## gas-phase dissociative ionization e⁻ + SiH2(OiPr) → SiH2⁺ + OiPr + 2 e⁻
r²SCAN-D4//ωB97X-D3(BJ) results
remark: not checked against measurements
thermochemical threshold energy at 0 K: 12.79 eV